DFT results

At the PBEsol level, triclinic RbSnAlF₆ in P1 (on the lattice of CsSnAlF6) shows a mean NN distance of 1.978 Å and an average of the 9 shortest interatomic distances from the Rb site of 3.094 Å.
At the r²SCAN level, hexagonal YNi₃Cu₂ in P6/mmm (+1.5% biaxial strain in the (0001) plane, other dimensions held) shows a mean NN distance of 2.507 Å, a d_min(Ni–first shell) of 2.433 Å and a longest Ni–X distance (X = first-shell neighbor) of 2.491 Å.
At the r²SCAN level, Mg4HgSTe4 in R3m (on the lattice of Cd4HgSTe4) shows a mean NN distance of 2.736 Å and an average of the 4 shortest interatomic distances from the Mg site of 2.772 Å.
At the r²SCAN level, tetragonal Hf₆MoWCo₄ in I4/mmm (on the lattice of Al6MoWCo4) shows a mean NN distance of 2.524 Å and an average distance from the Hf site to its first coordination shell of 2.502 Å.
According to r²SCAN, MoB in I41/amd (+1.5% shear strain between [110] and [001]) has a mean NN distance of 2.080 Å, a d_min(B–first shell) of 1.857 Å and a longest B–X distance (X = first-shell neighbor) of 1.880 Å.
At the r²SCAN level, In2AlN3 in P3m1 (-3% biaxial strain in the (0001) plane, other dimensions held) shows a mean NN distance of 1.983 Å, a d_min(N–first shell) of 1.832 Å and a longest N–X distance (X = first-shell neighbor) of 2.153 Å.
According to PBEsol, orthorhombic Zn₃Si in Pmmm (on the lattice of Cu3Si) has a mean NN distance of 2.479 Å and an average of the 12 shortest interatomic distances from the Zn site of 2.546 Å.
At the r²SCAN level, cubic TaRhAgCu in F-43m (on the lattice of TaRhCoCu) shows a mean NN distance of 2.581 Å and an average of the 8 shortest interatomic distances from the Ag site of 2.581 Å.
According to r²SCAN, L12 CrPd₃ (+4.5% shear strain between [110] and [001]) (remark: not the ground state) has a mean NN distance of 2.708 Å, a d_min(Cr–first shell) of 2.708 Å and a longest Cr–X distance (X = first-shell neighbor) of 2.796 Å.
According to r²SCAN, cristobalite-type BAsO4 in I-4 (+2.4% biaxial strain in the (110) plane, other dimensions held) has a mean NN distance of 1.513 Å, a d_min(O–first shell) of 1.476 Å and a longest O–X distance (X = first-shell neighbor) of 1.476 Å.
At the r²SCAN level, trigonal MgBeZnSe₃ in P3m1 (+2.4% shear strain between [1-100] and [0001]) shows a mean NN distance of 2.364 Å, a d_min(Mg–first shell) of 2.497 Å and a longest Mg–X distance (X = first-shell neighbor) of 2.561 Å.
According to HSE06, rhombohedral HgZn₅S₄Te₂ in R3 (+3% shear strain between [11-20] and [0001]) has a mean NN distance of 2.415 Å, a d_min(Zn–first shell) of 2.327 Å and a longest Zn–X distance (X = first-shell neighbor) of 2.666 Å.